clean, 2×1-reconstructed (001) face of silicon, band of the bend of SiH bonded to C and two Si (mixed with the skeletal bend at C bonded to four Si; C-Si stretch of SiH bonded to C and two Cl; the higher in wavenumber of 2 such; one mode per cell) at the reacting site after the step SiH2Cl2(g) → SiHCl2* + H* (at the two atoms of one dimer (bare Si and bare C)), 2.4 nm² cell | GGA-PBEsol (remark: not checked against measurements; the product may have lower forms) | infrared band strength per cell for out-of-plane polarisation 3.9 km/mol
a-SiO₂ (4.1 OH/nm²), band of the antisymmetric deformation of CH3 bonded to Si (4 modes per cell) at the reacting site after the step O-H* + O-SiMe2(NMe2)* → (O)2SiMe2* + HNMe2 (earlier: SiMe2(NMe2)2 binds at O-H and loses NMe2 as HNMe2), 1.5 nm² cell | r2SCAN+rVV10 (remark: not checked against measurements; one small patch, and a learned potential made the glass; the product may have lower forms) | infrared band strength per cell for out-of-plane polarisation 4.4 km/mol